Computed values

ZnGa$_{3}$ intermetallic (space group P4/mmm) was studied in r2SCAN, where its DOS at E$_{F}$ equals 0.37 per eV per atom.
Within r2SCAN, the zinc manganese sulfide Zn$_{2}$MnS$_{3}$ (space group Cc) is found to have a net magnetic moment μ of 0.0 Bohr magnetons per atom.